First-principles data

Compound  System  Functional  Remark  C_Q (e²qQ/h) of ⁶⁷Zn [MHz]
melt-quenched amorphous InGaZnO₄ (quench rate 3 K/ps)  Zn atom (bonded to 4 O at 1.91 to 2.02 Å), defect-free, quenched sample 4  LAK on r2SCAN geometries  such values missed their lab check; a learned potential made the glass  -18.1